{"compound": "Y4Al4O11(11-2) surface", "space_group": "P1", "method": "r²SCAN", "surface energy per unit area [J m⁻²]": 1.53}
{"compound": "stannite-type CuZn2InSe4(110) surface", "method": "r²SCAN", "surface energy per unit area [J m⁻²]": 0.42}